First-principles data

At the r²SCAN level, TiAl$_4$ (11$\bar{2}$0) (R$\bar{3}$m, no. 166) (5.9 Å thick film) shows an electron work function of 4.0 eV.

At the LDA level, IrCoSi$_2$ (001) (P2$_1$, no. 4) (13.9 Å thick film) shows an electron work function of 4.8 eV.

At the LDA level, ordered NiGe$_{0.5}$Si$_{0.5}$ (001) (P2$_1$/m, no. 11) (17.0 Å thick film) shows an electron work function of 4.7 eV.

According to r²SCAN, TiFeB$_2$ (100) (Pmn2$_1$, no. 31) (6.0 Å thick film) (remark: not the ground state; doubtful) has an electron work function of 4.3 eV.

Experiment gives In (I4/mmm) a work function of 4.09 eV (polycrystal, photoelectric effect). According to GGA-PBEsol, bcc indium (110) (10.8 Å thick film) has an electron work function of 3.8 eV.

According to r²SCAN, the (10-10) surface of Hf3CN2 (P6322) (9.4 Å film) has an electron work function of 3.9 eV.

According to GGA-PBEsol, WC-type molybdenum phosphide (11$\bar{2}$0) (4.8 Å thick film) has an electron work function of 4.8 eV.

At the r²SCAN level, W$_2$CSi (11$\bar{2}$0) (P$\bar{6}$m2, no. 187) (10.4 Å thick film) shows an electron work function of 4.5 eV.

At the LDA level, an ultrathin sheet of HfSnS$_2$Se$_2$ (P2/m, no. 10) (layer count 1) shows an electron work function of 6.0 eV.

At the LDA level, the (110) surface of L10 NiCu (P4/mmm) (3.5 Å film) shows an electron work function of 5.3 eV.

At the GGA-PBEsol level, WSiC$_2$ (11$\bar{2}$0) (P6$_3$mc, no. 186) (7.7 Å thick film) shows an electron work function of 4.7 eV.

According to GGA-PBE, L12 Pd$_3$Fe (111) (Pm$\bar{3}$m, no. 221) (8.8 Å thick film) has an electron work function of 4.9 eV.